Calculated properties

At the r2SCAN-D4//ωB97X-D3(BJ) level, the gas-phase electron-impact dissociative ionization CHBrI2 + e⁻ → I⁺ + CHBrI + 2e⁻ shows a minimum energy thermochemically required for the reaction at 0 K of 12.10 eV.
At the rev-vdW-DF2 level, the elementary step Al(C2H5)2Cl* → Al(C2H5)2* + Cl* at the Al/Co-terminated (110) surface of CoAl (remark: this method puts whole depositions too far uphill) shows a ΔEr (each adsorbed species calculated separately) of -0.32 eV.
According to r²SCAN, a Zn atom (bonded to 5 O; 2.69 Å from the defect) at interstitial H (charge -1; as a hydroxyl; nearest metals Ga at 2.4 Å, Zn at 2.4 Å, Zn at 2.6 Å, Zn at 2.7 Å and Zn at 2.9 Å) in amorphous oxide with a metal composition of In:Ga:Zn = 2:1:2 (remark: such values missed their lab check; a learned potential made the glass; metals trap two of the electrons, and in HSE06 such forms are almost never as stable as charge +1; includes a lasting rearrangement of the glass) has a QCC C_Q for Zn-67 of -19.8 MHz and a quadrupole asymmetry parameter η of 0.26.
According to r2SCAN ΔSCF, a Ga atom (neighbours O at 1.83, 1.84 and 1.89 Å; H at 1.65 Å; nearest metal Ga at 3.06 Å; 1.65 Å from the defect) at an O vacancy holding two H (charge 0; as two H on metals; the missing O was bonded to 1 In, 1 Ga and 2 Zn; nearest metals Ga at 1.9 Å, Zn at 2.1 Å, Zn at 3.1 Å, In at 3.3 Å and In at 3.4 Å) in InGaZnO4 quenched into the amorphous state at 270 K ps⁻¹ (remark: not checked against measurements; a learned potential made the glass; includes a lasting rearrangement of the glass) has a Ga 2p XPS binding energy shift vs. the mean over Ga atoms in the defect-free film of -0.02 eV.
At the harmonic transition-state theory on r2SCAN+rVV10//rev-vdW-DF2 level, the reaction Ni(EtCp)2* → Ni(cyclo[C(CHCH3)CHCHCHCH])(EtCp)* + H* on Si-terminated NiSi2(111) (remark: the same calculation in rev-vdW-DF2 missed its lab check on barriers) shows a log10(k1/s⁻¹), forward step, T = 200 °C of 7.5, a log10(k1/s⁻¹), forward step, T = 300 °C of 8.5, a log10(k1/s⁻¹), forward step, T = 400 °C of 9.2, a log10 of the reverse rate constant in s⁻¹ at 300 °C, per site at unit coverages of 4.1 and a log10 γ at 300 °C, γ = reaction probability per gas-surface collision of -0.1.
According to ωB97X-D3(BJ), the transition state of the gas-phase reaction CoCp(CO) + SiF(OH)(OSiH3)2 → CoH(OSiF(OSiH3)2)Cp(CO) (singlet path; second reactant: a molecular model of a silanol beside a fluoride; surface modeled: silica) has an absolute frequency of the imaginary mode of 1242 cm^-1 and a q_Hirshfeld (first reactant fragment) of 0.23 e.
According to r2SCAN on r2SCAN+rVV10 geometries, a substrate-free ZrO2 film with a thickness of 2 cation layers, cut parallel to the (111) plane of the polar Pca21 crystal (polar axis [001], no adsorbates) (remark: not checked against measurements) has an energy of the parent bulk crystal relative to the bulk monoclinic (P21/c) phase of 50.0 meV per cation and a vacuum level difference between the polar faces (positive minus negative) of -0.35 eV.
According to rev-vdW-DF2//r2SCAN+rVV10, tricarbonyl(trimethylenemethane)ruthenium adsorbed on a full inhibitor layer of aniline (bound by aniline → C6H6N* + ½ H2; 2.0 per nm²), less one molecule per cell, on clean W(110) (1.48 nm² surface unit cell) (remark: not checked against measurements; the adsorbed molecule has taken so much charge that it has all but reacted) has a non-dissociative adsorption energy (negative if bound) of -5.46 eV.
According to PBEsol ΔSCF on r2SCAN+rVV10 geometries, an I atom (bonded to C, and to 2 Mo of the surface) of intact adsorbed EtI on 0.5 ML O(3-fold hollow)/Mo(110)-(2×1) (at a coverage of 0.89/nm²) (remark: its lab check passed, but had no case like this) has an I 3d5/2 BE (vs. EF, one-point calibration to experiment) of 620.51 eV.
At the r2SCAN+rVV10 level, the reaction SiH3Cl(g) → SiH2Cl* + H* (dissociative adsorption) at two bonded surface atoms (bare Si and bare Si) on Si(110) with H termination away from the reaction site (surface cell area 1.25 nm²) (remark: not checked against measurements) shows a reactant adsorption energy (negative if bound) of -0.45 eV and a reaction energy with the separated reactants as the zero of energy, to the product of -2.42 eV.
At the ωB97M-V//r2SCAN+rVV10 level, the reaction Si-H* + SiMe3(NMe2) → Si-NMe2* + SiHMe3 (SiMe3(NMe2) = (dimethylamino)trimethylsilane) on α-cristobalite SiO2(101) with a surface Si-H density of 4.9 nm⁻² (1.63 nm² surface unit cell) (remark: r2SCAN+rVV10 missed its lab check on barriers) shows a reaction barrier from the adsorbed state of 1.49 eV and an ETS relative to the separated reactants of 1.00 eV.
According to rev-vdW-DF2, an ordered monolayer of the alkyne C6H10 (R-C≡CH → RCC* + ½ H2, R = butyl) on bare Cu(111) (3.64 molecules per nm², 1 per cell) has a count of tail torsion angles in the gauche state of 0 per cell, an average number of bonds between adsorbate and surface, Nb of 4 per molecule and a mean bond length between adsorbate C and surface Cu of 2.13 Å.
At the HISS level, near-interfacial V_O defect with one F atom added, a-Al2O3 on a-In3GaZn2O8 (1.3 Å into the a-In3GaZn2O8 from interface 1) (remark: one site in one model; a nearby site is lower; a lower state of another sort isn't counted; a lower structure may be missing; not checked against measurements) shows an Eb(F) at EF = EV of a-In3GaZn2O8 (vs. free F atom, Eb > 0 means bound) of 2.45 eV, an energy required to remove the F atom to a free atom, with the Fermi level at midgap of amorphous In3GaZn2O8 of 4.04 eV and a binding energy of F relative to a free F atom (positive if bound), Fermi level at the CBM of amorphous In3GaZn2O8 of 5.64 eV.
According to r2SCAN+rVV10, Pt(MeCp)Me3 adsorbed on Ru(0001), with a full layer of H in fcc hollows (associative (non-dissociative) adsorption at 0.99 nm⁻²) has a closest nonbonded contact between adsorbate H and surface Ru of 2.93 Å and a largest change in d(Pt–C) from the free to the adsorbed molecule of 0.015 Å.
At the r2SCAN + transition-state theory level, missing oxygen atom in amorphous Ga-Zn oxide with an Ga-to-Zn atomic ratio of 1:2 (realization no. 5 of the 156-atom cell) (remark: a learned potential made the glass; not checked against measurements) shows a log₁₀(D / cm² s⁻¹) at 100 °C for EF = E_CBM, including trapping at q = 0 of -19.8, a log₁₀(D / cm² s⁻¹) at 200 °C for EF = E_CBM, including trapping at q = 0 of -15.6, a log₁₀(D / cm² s⁻¹) at 300 °C for EF = E_CBM, including trapping at q = 0 of -12.8 and a log₁₀(D / cm² s⁻¹) at 400 °C for EF = E_CBM, including trapping at q = 0 of -10.9.
At the DFT-LDA level, polar orthorhombic (Pca21) Hf0.5Zr0.5O2 with Ti on 18.8% of the cation sites (stress-free, one quasi-random Hf13Zr13Ti6O64 cell) shows an average clamped static dielectric constant of 28.1, an ε11^S (static, a = long axis) of 24.9, an ε22(0), electronic plus ionic, at fixed strain of 31.5 and a polar-axis (c) static dielectric constant, strain-clamped of 27.9.
According to r2SCAN ΔSCF on HSE06 geometries, an In atom (bonded to 2 O at 2.02 to 2.17 Å and 2 As at 2.65 to 2.69 Å; 0.5 Å into the InAs from the interface) in a stack of HfO2 on indium-terminated (001) InAs (remark: atoms' shifts narrowly missed their lab check; one small model of the interface) has an In 3d CLS vs. mean BE inside InAs of 0.09 eV.
At the RPBE//rev-vdW-DF2 level, the elementary step IrCl(CO)3* + * → IrCl(CO)2* + CO* on Ir(111) (remark: this method puts whole depositions too far uphill) shows a ΔEr (each adsorbed species calculated separately) of -0.77 eV.
At the r2SCAN-D4/SMD//B3LYP-D4 level, the aqueous wet-etch step in which two HF together break the In-O bond of the In2O3 model In(OH)2(H2O)-OIn(OH)2(H2O) (3 additional H2O treated explicitly, pre-associated etchant at 1 mol dm⁻³, initial addition of the new group to the metal as an alternative to the lowest route found) (remark: this method missed its lab check; the metal has fewer neighbors than in many solids, so may react far more easily than its film; the metal may hold too few waters; ωB97M-V's barriers on metals are below measured ones; forms with a further bridge, which can be much lower, were left out) shows a Gibbs energy of activation at 25 °C taken as the largest increase from the reactants or any preceding minimum of 39.5 kJ/mol.
According to RPBE on r2SCAN geometries, Ag interstitial in a-Ti42C17N41 (optimized from starting points in the largest free-volume pockets, avg. over sites) (remark: the same calculation in r2SCAN missed its lab check; a learned potential made the glass; the glass settled further at some sites; single hops understate the barrier to diffusion) has an energy barrier of the most facile single hop of 0.98 eV and a saddle-point energy of the lowest-barrier hop relative to bulk Ag of 2.65 eV.
According to CCSD(T)//ωB97X-D3(BJ), the process e⁻ + Ir(CO)(PH3) → Ir(CO)⁻ + PH3 (DEA, gas phase) (remark: not checked against measurements; includes a large, rough spin-orbit shift) has a minimum energy thermochemically required for the reaction at 0 K of 0.33 eV.
At the HSE06 ΔSCF on r2SCAN+rVV10 geometries level, a surface Al atom (bonded to 3 O, and to N of the adsorbate; 0.3 Å above the adsorbate-free surface's top heavy atom; one of 2 alike) beside intact adsorbed SiMe2(NMe2)2 on pristine α-Al2O3(0001) (at a coverage of 0.73/nm²) (remark: its lab check passed, but had no case like this; at best metastable, as a reacted form is lower) shows an Al 2p3/2 binding energy shift relative to the substrate peak of -0.34 eV.
At the r2SCAN+rVV10 level, a Si atom (bonded to N and 3 C) of intact adsorbed SiMe3(NMe2) on a-HfO2 functionalized with OH at 6.7 groups/nm² (at a coverage of 0.84/nm²) (remark: one small patch, and a learned potential made the glass) shows a Si–N bond length of 1.81 Å, a minimum bond distance r_min(Si–C) of 1.86 Å, a distance from Si to its farthest bonded C neighbor of 1.88 Å and a height z (z = 0 at the top heavy atom of the adsorbate-free surface) of 0.4 Å.
At the r2SCAN+rVV10 level, rearranged NH2/NH-terminated amorphous Si3N4 after adsorption of 6.9 HCl/nm² (surface unit cell of 1.16 nm²) (remark: a rebuilt layer, which a real surface needn't reach; from a provisional projection; one patch of a glass that a learned potential made) shows an average H–N ICOHP of added H bonded to 1 N of -8.42 eV and an ICOBI bond index of the H–N bonds, averaged over added H with N coordination number 1 of 0.79.
According to HSE, F_ad on free-standing ML GaS (remark: the same atoms are lower as another defect; such sites, shapes and spins missed their lab check) has a spin magnetic moment per supercell, charge state +1 of 0.0 μB, a d(F–Ga) to the nearest neighbour at q = +1 of 1.75 Å, a q_Bader(F), charge state +1 of -0.73 e, a spin magnetic moment per supercell, charge state 0 of 1 μB, a d(F–Ga) to the nearest neighbour at q = 0 of 1.76 Å and a h_F above the outer atomic plane (q = 0) of 2.31 Å.
At the harmonic transition-state theory on rev-vdW-DF2 level, the surface reaction CH2CHOH_ads → CH2COH_ads + H_ads on single-crystal Rh(111) (remark: this method missed its lab check on barriers) shows a log10(k1/s⁻¹), forward step, T = 200 °C of 10.3, a log10(k1/s⁻¹), forward step, T = 300 °C of 10.9, a log10(k1/s⁻¹), forward step, T = 400 °C of 11.3, a log10 of the reverse rate constant in s⁻¹ at 300 °C, per site at unit coverages of 7.1 and a log10 γ at 300 °C, γ = reaction probability per gas-surface collision of 0.0.
At the LAK on r2SCAN geometries level, an O atom (bonded to 2 Ga and 1 Zn; 3.20 Å from the defect) at interstitial H (charge -1; as a hydroxyl; nearest metals Ga at 2.4 Å, In at 2.5 Å, In at 2.6 Å, Zn at 2.7 Å and In at 3.0 Å) in amorphous In-Ga-Zn oxide (In:Ga:Zn = 2:1:1) (remark: such values missed their lab check; a learned potential made the glass; it may ionize in a larger cell; metals trap two of the electrons, and in HSE06 such forms are almost never as stable as charge +1) shows an electric quadrupole coupling constant C_Q of the O-17 nucleus of 4.42 MHz.
At the r2SCAN+rVV10 level, the reaction Si-F + H2 → Si-H + HF of one molecule with one Si-F bond in FSG (SiOF) with 7 at.% F (modeled as Si36F8O68) (at one 1.59 Å bond picked for a low transition state, with the attacked Si bonded to F at 1.59, O at 1.61, O at 1.61 and O at 1.61 Å, and the leaving F to 1 Si, at the transition state) (remark: the glass is a bond-switching model) shows an imag. freq. (rest of host fixed) of 805 cm^-1, a d(Si–F) between the attacked and leaving atoms of 2.01 Å, a d(Si–H) between the attacked atom and the attacking atom from the molecule of 1.66 Å, a distance between the attacking H of the molecule and the transferred H of 0.95 Å and a distance between the leaving-group fluorine and the transferring hydrogen of 1.23 Å.
At the r²SCAN level, a Ga atom (bonded to 5 O; 3.13 Å from the defect) at interstitial H (charge -1; as H on metal; nearest metals Ga at 1.5 Å, Ga at 2.8 Å, Ga at 3.1 Å, Ga at 3.3 Å and In at 3.4 Å) in non-crystalline In-Ga oxide of metal composition In:Ga = 1:5 (remark: not checked against measurements; a learned potential made the glass; usually not the lowest form at this charge; without the cell's charged background, about 0.2 eV higher per unit of positive charge; with the core hole its sign may differ) shows a Ga 1s XPS binding energy shift (initial-state approximation) referenced to the mean of all Ga sites in the defect-free film of -0.33 eV and a Ga 1s BE shift (initial state only, same atom, defective minus pristine) of 0.03 eV.
At the harmonic transition-state theory on r2SCAN+rVV10//rev-vdW-DF2 level, SiHF(a) → SiH(a) + F(a) on the Si-terminated (10-12) face of TaSi2 (remark: the same calculation in rev-vdW-DF2 missed its lab check on barriers; the surface itself rearranges) shows a log10(k1/s⁻¹), forward step, T = 200 °C of 5.4, a log10(k1/s⁻¹), forward step, T = 300 °C of 6.7, a log10(k1/s⁻¹), forward step, T = 400 °C of 7.6 and a log10 of the reverse rate constant in s⁻¹ at 300 °C, per site at unit coverages of 6.8.
According to r2SCAN+rVV10//rev-vdW-DF2, AlH(CH3)Cl* → Al(CH3)Cl* + H* on the Al-terminated θ-CuAl2(001) surface (remark: the same calculation in rev-vdW-DF2 missed its lab check) has a reaction barrier measured from the adsorbed reactant of 0.70 eV and a saddle-point energy with respect to the gaseous reactant of -1.25 eV.
At the rev-vdW-DF2 level, Al(C2H5)3 adsorbed on (110)-oriented, Al/Ni-terminated NiAl after prior adsorption of 3.2 C2H5 per nm² (0.94 nm² surface supercell) shows a smallest bond length between Al of the adsorbate and Ni of the surface of 2.57 Å, a shortest Al(adsorbate)–Al(surface) bond length of 2.73 Å, a smallest bond length between C of the adsorbate and Al of the surface of 2.32 Å, a maximum Al-C bond length within the adsorbate of 2.18 Å and a length of the longest C-C bond within the adsorbed species of 1.54 Å.